Simulation summary

Q: What does MACE-MPA-0 (machine-learned potential) give for rhombohedral Bi2FeAlO6 (R3) (remark: not the ground state)?
A: The C44 is 41.15 GPa, the Poisson's ratio νH in the Hill approximation is 0.300, the speed of sound (longitudinal, polycrystalline) is 4.591 km/s, the transverse wave speed cT in a polycrystalline solid is 2.456 km/s and the θD from the mean sound velocity is 353.2 K.

Q: What does MACE-MPA-0 (machine-learned potential) give for monoclinic ZnSnO3 (C2/m) (-1.5% uniaxial strain along [001])?
A: The elastic strain energy is 0.966 meV per atom and the uniaxial normal stress (compression negative) is -1.550 GPa.

Task: estimate the MACE-MPA-0 (machine-learned potential) result for Hf2ZrNbO8 (P2).
Answer: isotropic shear modulus μ (Hill approximation) 37.60 GPa, modulus of elasticity (Hill average) 103.9 GPa, Poisson's ratio νH in the Hill approximation 0.382, speed of sound (longitudinal, polycrystalline) 5.481 km/s, transverse wave speed cT in a polycrystalline solid 2.398 km/s and θD from the mean sound velocity 333.2 K

Task: estimate the PBE result for tetragonal Sr2AlNbO6 (P4/mmm).
Answer: calculated smallest valence-to-conduction band gap at the same k-point 1.183 eV

Task: estimate the PBEsol result for orthorhombic TlCl (Cmcm) (-0.5% biaxial strain in the (100) plane).
Answer: longest center-to-vertex distance in the Tl coordination polyhedron 3.644 Å and out-of-plane strain normal to (100) 0.524 %

Task: estimate the r²SCAN result for cubic WO3 (remark: without LO-TO splitting).
Answer: maximum zone-center phonon frequency (no LO-TO splitting) 566 cm-1

Task: estimate the MACE-MPA-0 (machine-learned potential) result for orthorhombic WNbSi2 (Pmc21).
Answer: formation enthalpy -0.24 eV atom⁻¹

Task: estimate the SevenNet-0 (machine-learned potential) result for trigonal Cd2SSe (P3m1).
Answer: average volume per atom 28.1 Å³/atom

Q: What does PBE give for MgCu2TiO4 (P-6m2)?
A: The a-axis lattice constant is 3.536 Å, the lattice parameter c is 8.577 Å, the density ρ is 4.706 g/cm3 and the mean nearest-neighbour (NN) spacing is 2.016 Å.

Q: What does PBEsol give for rhombohedral SrHfO3 (R3m) (remark: doubtful)?
A: The mean nearest-neighbour (NN) spacing is 2.185 Å.

Q: What does r2SCAN+rVV10 give for rhombohedral LaGaAl2O6 (R3)?
A: The formation enthalpy is -3.05 eV atom⁻¹.

Q: What does PBE give for SrPbSn2O6 (P4/mmm) (remark: doubtful)?
A: The harmonic average of the effective mass of holes over crystal directions is 1.374 mₑ.

Q: What does r2SCAN+D3(BJ)-ATM give for orthorhombic Sb2PClI2 (Pmc21) (remark: doubtful: it includes the strain energy of another functional's geometry)?
A: The formation enthalpy is -0.38 eV atom⁻¹.

Q: What does PBE0 give for HfSi2GeO8 (P-1)?
A: The calculated energy band gap is 5.45 eV.

Task: estimate the r²SCAN result for tetragonal ScZrRu3Ni3 (P-4m2) (at 5 GPa).
Answer: electronic DOS in a window of about ±0.2 eV centered on the Fermi energy 0.900 states/eV per atom

Task: estimate the PBEsol result for cubic Na2RbBiI6 (Fm-3m).
Answer: min. optical phonon freq. at Γ (imag. as negative) -77.03 cm-1